Simulation summary

formula  symmetry  system  theory  remark  E_f [eV]
HfTiPt2Se8  C2  neutral Ti-on-Pt antisite (site 1 of 2), 36-atom cell, from the pure elements  LDA  doubtful: it includes the strain energy of another functional's geometry  -2.2
hexagonal Ni3InSn2  P6/mmm  neutral indium monovacancy (VIn), 36-atom host supercell, chemical potentials taken from the elemental phases  HSE06  doubtful: it includes the strain energy of another functional's geometry  2.6
hexagonal Ca2HfIr3  P63/mmc  neutral antisite hafnium on the iridium sublattice (HfIr), 36-atom host supercell, chemical potentials taken from the elemental phases  r2SCAN  -  1.9
Hf2Ti4In2C  I4/mmm  neutral Hf interstitial, 36-atom cell, from the pure elements  r2SCAN  -  4.5
Ga4AlAsSb4  Cm  neutral Sb-on-Ga antisite (site 2 of 4), 30-atom cell, from the pure elements  PBEsol  -  1.8
KSrRhH6  F-43m  neutral H vacancy, 36-atom cell, from the pure elements  PET-OMat-S+D3(BJ) (machine-learned potential)  -  1.5
rhombohedral SrPd2Ga  R-3m  neutral gallium monovacancy (VGa) (site 1 of 2), 48-atom host supercell, chemical potentials taken from the elemental phases  PET-OMAD-S (machine-learned potential)  -  1.8
monoclinic La3Pt8Zn  Cm  neutral platinum monovacancy (VPt) (site 3 of 4), 36-atom host supercell, chemical potentials taken from the elemental phases  HSE06  doubtful: it includes the strain energy of another functional's geometry  2.4
MgZr3Ti2  P4/mmm  neutral Mg vacancy, 24-atom cell, from the pure elements  r2SCAN  -  1.9
TiTa2Mo3  P4/mmm  neutral Ta vacancy, 24-atom cell, from the pure elements  mBEEF  doubtful: it includes the strain energy of another functional's geometry  4.6
orthorhombic Ga4TeSe3  Pmn21  neutral tellurium monovacancy (VTe), 32-atom host supercell, chemical potentials taken from the elemental phases  r²SCAN+D3(BJ)  -  2.5
Ba3Ta2O7  I4/mmm  neutral Ta vacancy, 24-atom cell, from the pure elements  PBEsol  -  4.8
rhombohedral LaRuPd2Al4  R-3m  neutral lanthanum monovacancy (VLa), 32-atom host supercell, chemical potentials taken from the elemental phases  r2SCAN  -  3.6
orthorhombic anhydrous magnesium sulfate  Pmn21  neutral oxygen monovacancy (VO) (site 3 of 3), 24-atom host supercell, chemical potentials taken from the elemental phases  SevenNet-l3i5 (machine-learned potential)  -  3.2
orthorhombic Ca6Pd5Ag  Cmmm  neutral antisite calcium on the palladium sublattice (CaPd) (site 3 of 3), 36-atom host supercell, chemical potentials taken from the elemental phases  r2SCAN  -  2.0
RuSe2  Pa-3  neutral Ru vacancy, 24-atom cell, Se-rich  PBEsol  -  1.2
hexagonal Mg3Ag3Sn  P63/m  neutral magnesium monovacancy (VMg), 28-atom host supercell, chemical potentials taken from the elemental phases  MS1  doubtful: it includes the strain energy of another functional's geometry  1.0
monoclinic Ti6PtNiSi8  Pm  neutral titanium monovacancy (VTi) (site 2 of 6), 32-atom host supercell, chemical potentials taken from the elemental phases  r2SCAN  doubtful: it includes the strain energy of another functional's geometry  2.8
orthorhombic Hf3Zr3CN5  Pmm2  neutral nitrogen monovacancy (VN) (site 5 of 5), 24-atom host supercell, chemical potentials taken from the elemental phases  r²SCAN+rVV10  doubtful: it includes the strain energy of another functional's geometry  3.8
orthorhombic Cs2Li4AsSb  Pmm2  neutral interstitial oxygen (O_i), 32-atom host supercell, chemical potentials taken from the elemental phases  SOGGA  -  -2.5
orthorhombic Hf2ZrCo4Si4  Immm  neutral antisite silicon on the cobalt sublattice (SiCo), 33-atom host supercell, chemical potentials taken from the elemental phases  PBEsol  -  0.5
tetragonal Rb3Mn2Br7  I4/mmm  neutral rubidium monovacancy (VRb) (12-fold site), 24-atom host supercell, chemical potentials taken from the elemental phases  PBEsol  not the ground state  3.4
rhombohedral Hg2NiTeO6  R-3  neutral oxygen monovacancy (VO), 40-atom host supercell, chemical potentials taken from the elemental phases  r²SCAN+rVV10  not the ground state; doubtful: it includes the strain energy of another functional's geometry  2.6
orthorhombic Mo3Ag  Cmmm  neutral antisite silver on the molybdenum sublattice (AgMo) (8-fold site), 36-atom cell, Mo-rich growth conditions  PET-OMat-S (machine-learned potential)  -  1.2